Simulation summary

Q: What does r²SCAN give for a defect pair of C at the N position and B on the N site in h-boron nitride (defect charge -1, lattice constants taken from experiment) (remark: such values missed their lab check, which had only other elements)?
A: The initial-state B 1s core-level shift ΔEB with respect to the perfect crystal for the atom at 1.0 Å from the defect centre is -3.14 eV, the initial-state B 1s core-level shift ΔEB with respect to the perfect crystal for the atom at 1.2 Å from the defect centre is -4.52 eV, the initial-state B 1s core-level shift ΔEB with respect to the perfect crystal for the atom at 1.9 Å from the defect centre is -2.03 eV, the initial-state B 1s core-level shift ΔEB with respect to the perfect crystal for the atom at 2.0 Å from the defect centre is -2.84 eV, the initial-state B 1s core-level shift ΔEB with respect to the perfect crystal for the atom at 2.6 Å from the defect centre is -1.85 eV and the initial-state B 1s core-level shift ΔEB with respect to the perfect crystal for the atom at 2.7 Å from the defect centre is -2.02 eV.

Q: What does PBE0-D3(BJ)/SMD//B3LYP-D4 with no outer waters give for the formation of [Zr(C3H4O3)(H2O)6]²⁺ from [Zr(OH)2(H2O)6]²⁺ and C3H6O3 with release of 2 H2O in aqueous solution (ligand, in any protonation state: L-lactate) (remark: not checked against measurements, and ωB97M-V/SMD's mean absolute error on binding constants is 9.3 log units)?
A: The logarithmic equilibrium constant log K at 25 °C is 6.5.

Q: What does r2SCAN+rVV10 give for terbium-doped ZrO2 in the polar Pca2_1 phase, Tb on 6.25% of cation sites with compensating V_O on 1.56% of O sites (unstressed, one Zr30Tb2O63 SQS, +P to −P along the lowest unconstrained path located, 32 f.u. switched) (remark: 4f levels left out)?
A: The VTS per cation is 34.33 Å^3 and the calculated VBM–CBM gap (at the transition state) is 4.3 eV.

Q: What does HSE06 give for an In vacancy near the interface of Al2O3 on cation-terminated In0.5Ga0.5As(001) (9.3 Å into the In0.5Ga0.5As from interface 2, the lower cation-terminated (001) face of In0.5Ga0.5As against Al2O3, at a site bonded to 4 As) (remark: one site in one model; this method missed its lab check)?
A: The isotropic 75As hyperfine parameter at the most spin-polarized atom in charge state -1 is 154.7 MHz.

Q: What does r2SCAN ΔSCF on r2SCAN+rVV10 geometries give for a C atom (in C6H18HfN3; bonded to 3 H and N; C-N 1.45 Å) of the adsorbed product of the step Hf(NMe2)4 → Hf(NMe2)3* + NMe2* on clean Rh(111) (adsorbate coverage of 1.01 per nm²) (remark: not checked against measurements; the product may have lower forms; the hole is probably overscreened in this small cell)?
A: The core-level C 1s binding-energy shift (relative to C bonded to 3 H and N in gaseous Hf(NMe2)4, a mean over 8 such atoms, after adding the adsorbate-free surface's work function) is -0.14 eV and the final-state (screening) part of the C 1s shift (relative to C bonded to 3 H and N in gaseous Hf(NMe2)4, a mean over 8 such atoms, after adding the adsorbate-free surface's work function) is -1.70 eV.

Task: estimate the LAK on r2SCAN geometries result for an O atom (bonded to 1 In and 2 Zn; 3.11 Å from the defect) at interstitial H (charge -1; as H on metal; nearest metals Zn at 1.7 Å, Zn at 1.8 Å, Zn at 1.9 Å, Ga at 3.5 Å and In at 3.5 Å) in amorphous InGaZnO_x (In/Ga/Zn molar ratio 2/1/3) (remark: such values missed their lab check; a learned potential made the glass; usually not the lowest form at this charge; includes a lasting rearrangement of the glass).
Answer: ¹⁷O quadrupolar coupling constant C_Q 4.01 MHz

Task: estimate the CCSD(T)//ωB97X-D3(BJ) result for the protonolysis reaction Al(CH3)2Cl(g) + H2O2(g) → Al(CH3)(OOH)Cl(g) + CH4(g) (remark: the same calculation in ωB97M-V missed its lab check on activation energies).
Answer: activation enthalpy ΔH‡ at 298 K for the singlet pathway from isolated reactants -1.2 kJ mol⁻¹

Task: estimate the DD-RSH-CAM result for Co at an interstitial site in PZT 50/50 (Pb2ZrTiO6) (No. 160) (remark: a lower state may be missing; not converged with the cell's size; less sure for a partly filled d or f shell; a charge may not be stable; an unsure finite-size correction; this method missed its lab check).
Answer: ε(+5/+6) − Ev 0.22 eV and Ec − ε(+5/+6) 4.20 eV

Task: estimate the LAK on r2SCAN geometries result for Br-doped wurtzite CdSe (P6₃mc) with Br on 2.78% of the Se sites (4.9×10²⁰ cm⁻³) (non-SOC calculation, ordered array of charge-neutral dopants, undoped r2SCAN+rVV10 cell parameters) (remark: the same calculation in HSE06 missed its lab check).
Answer: electron optical mass parallel to c for the rigid-band host at equal carrier concentration 0.317 mₑ and rigid-band optical mass m*_opt perpendicular to c of the undoped crystal at matched electron density 0.349 mₑ

Q: What does r²SCAN give for an O atom (neighbours Ga at 1.86 Å (which has 4 O), Ga at 1.87 Å (4 O), Ga at 1.92 Å (4 O); 2.07 Å from the defect) at an O vacancy (charge +2; the missing O was bonded to 3 Ga; nearest metals Ga at 2.1 Å, Ga at 2.2 Å, Ga at 3.0 Å, Ga at 3.1 Å and Ga at 3.3 Å) in amorphous Ga2O3 (remark: such values missed their lab check; a learned potential made the glass)?
A: The ¹⁷O quadrupolar coupling constant C_Q is 7.24 MHz and the quadrupolar asymmetry parameter ηQ is 0.23.

Task: estimate the HSE06 ΔSCF on r2SCAN+rVV10 geometries result for a C atom (bonded to 2 H, C and I) of intact adsorbed EtI on hydroxylated monoclinic ZrO2(-111), with 4.5 bridging OH per nm² (coverage 0.75 per nm²) (remark: its lab check passed, but had no case like this).
Answer: C 1s BE (vs. E_vac of the adsorbate-free surface, one-point calibration to experiment) 290.76 eV

Task: estimate the harmonic transition-state theory on RPBE//rev-vdW-DF2 result for the reaction Ti(cyclo[CCHCHCHCHCH])(C6H6)* → Ti(C6H6)* + cyclo[CCHCHCHCHCH]* on Si-terminated TiSi(210) (axes b < c < a) (remark: the saddle has no imaginary mode on a rigid slab).
Answer: log10 of the reverse rate constant in s⁻¹ at 300 °C, per site at unit coverages 4.7